Calculated properties

compound; space group; system; functional; remark; result
substitutional N on the O site near the amorphous Al2O3/bixbyite In2O3(001) interface; -; 7.2 Å into the bixbyite In2O3 from interface 1; HSE06; "one site in one model; a metastable level; the defect moves or rebonds away from this site; includes a wider rearrangement of the stack; an unsure charge correction; this method missed its lab check"; E(+4/+3) − EV in bixbyite In2O3 1.83 eV
orthorhombic Si2N2O; Cmc2_1; Al_Si-Al_Si pair, charge +1, spin 3/2, about C1 symmetry, nucleus: Si with 1 O at 1.61 Å and 3 N at 1.71 to 1.74 Å, 1.74 Å from the atom with the most spin, mean of 2 alike; HSE06; -; "spin-up minus spin-down electron count in the atom's Voronoi cell -0.003 electrons; site-projected net spin of s character (PAW sphere) -0.003 electrons; PAW-sphere p spin population of the atom -0.009 electrons; d contribution to the site's PAW-sphere spin magnetisation 0.003 electrons"
the aqueous cleavage of the Sc-O bond of Sc(OH)F(H2O)-OSc(OH)2(H2O) (a cluster model of Sc2O3) by HF with H3O⁺; -; 3 further explicit waters, etchant at 1 mol/L, its parts already together, a path on which the metal first binds the new group; ωB97M-V/SMD//B3LYP-D4; "this method missed its lab check; the change with temperature is unreliable; another path, with a much lower barrier, may be taken instead; the metal has fewer neighbors than in many solids, so may react far more easily than its film; the metal may hold too few waters; ωB97M-V's barriers on metals are below measured ones; forms with a further bridge, which can be much lower, were left out"; "effective activation Gibbs energy at 80 °C (maximum rise above the lowest preceding minimum, reactants included) 43.4 kJ/mol; log₁₀(k_TST/s⁻¹) per bond (80 °C, [preassociated etchant] = 1 M) 6.4"
(001) silicon with ZrO2 over an interlayer of SiO2; -; "Si atom (bonded to 2 O at 1.63 to 1.64 Å and 2 Si at 2.32 to 2.37 Å; 4.4 Å from the defect's centre; 0.5 Å into the Si from the Si/SiO2 interface at the channel's upper face) at interstitial H (charge +1; 1.0 Å into the amorphous SiO2 from the Si/SiO2 interface at the channel's upper face) in a stack"; r2SCAN ΔSCF on HSE06 geometries; "atoms' shifts narrowly missed their lab check; one small model of the interface; the frozen core made Si's shifts 12% too large in test molecules"; EB(Si 2p, with defect) − EB(Si 2p, same atom without defect) 0.26 eV
gaseous GaMe2(NEt2); -; name: (diethylamido)dimethylgallium; G0W0@ωB97X-D3(BJ)//ωB97X-D3(BJ); not checked against measurements; "electron binding energy of occupied level 2, numbered downward from the highest with degenerate levels taken together 9.9 eV; electron binding energy of occupied level 3, numbered downward from the highest with degenerate levels taken together 10.4 eV; electron binding energy of occupied level 4, numbered downward from the highest with degenerate levels taken together 12.1 eV; electron binding energy of occupied level 5, numbered downward from the highest with degenerate levels taken together 12.4 eV; electron binding energy of occupied level 6, numbered downward from the highest with degenerate levels taken together 12.9 eV; electron binding energy of occupied level 7, numbered downward from the highest with degenerate levels taken together 13.7 eV"
amorphous In-Ga-Zn oxide (In:Ga:Zn = 4:1:1); -; In atom (bonded to 6 O at 2.07 to 2.61 Å), defect-free, quenched sample 6; r²SCAN; "such values missed their lab check, which had only other elements; a learned potential made the glass"; "¹¹⁵In quadrupole coupling C_Q (eQV_zz/h) -357 MHz; asymmetry parameter η of the electric field gradient tensor 0.29"
(0001)-oriented wurtzite AlN between shorted (111)-oriented platinum electrodes; -; 8 cation planes thick, fcc Pt strained to fit the film, abrupt single-domain model, with 2/3 N added for each outermost cation at its top interface, polarized toward the top interface; HSE06 band edges on the r2SCAN+rVV10 line-up; "this method missed its lab check; an electrode reconstructed"; "electron injection barrier at the electrode from which the polarization points away 3.60 eV; electron barrier Φe at the interface with positive bound polarization charge 3.37 eV; Schottky barrier for holes ΦBp (P away from the contact) 2.07 eV; hole injection barrier at the electrode to which the polarization points 2.30 eV"
wurtzite ZnO; P63mc; Na on Zn's site next to a vacancy of O, net spin 0 μB at charge +1 and 1 μB at charge 0; HISS; one charge is never the lowest (negative U); "configuration coordinate displacement ΔQ for the +1/0 transition 6.10 amu^½ Å; largest atomic displacement between the +1 and 0 charge states 0.43 angstrom"
amorphous ZrSiO4 with one added Rh atom; -; charge 0, mean over cells; r²SCAN; a learned potential made the glass; "Bader net charge qB of Rh at the initial site of the migration path 0.29 e; total magnetic moment in the initial state of migration 1 μB; Rh nearest-neighbor distance before migration 2.07 angstrom; lattice strain energy of the amorphous network before the migration jump 0.80 eV"
bare Mo(110); -; gain peak (mostly the C-C stretch of C bonded to three C and Ru) in the infrared difference spectrum (after less before, reacting groups only, field normal to the surface, 20 cm-1 line width) of the step Ru(dmbd)(CO)3 → Ru(dmbd)(CO)2* + CO* (dmbd = 2,3-dimethylbutadiene), 1.1 nm² cell; r2SCAN+rVV10; "such values missed their lab check in r2SCAN+rVV10; the product may have lower forms"; harmonic frequency 1420 1/cm
thermal ALD of CoSi2 on Co/Si-terminated CoSi2(110) from CoH(PF3)4, then Si2Cl6, then H2; -; doses: 10 Pa for 2 s then 100 Pa for 10 s then 100 Pa for 10 s, with 5 s purges; a mean-field microkinetic model on RPBE//rev-vdW-DF2 (worse than guessing on published processes); "this model missed its lab check; growth from the precursor alone may be false; some by-products' volatility is assumed; no growth of CoSi2; that may be false, as this functional puts deposition too far uphill"; "net growth per cycle (GPC) of Co at 400 °C 0.00 atoms/nm²; net growth per cycle (GPC) of Si at 400 °C 0.00 atoms/nm²"
InAlP2; P-4m2; Mn on Al's site; DD-RSH-CAM; "less sure for a partly filled d or f shell; this method missed its lab check"; "ε(0/1-) − Ev 0.27 eV; Ec − ε(0/1-) 2.11 eV"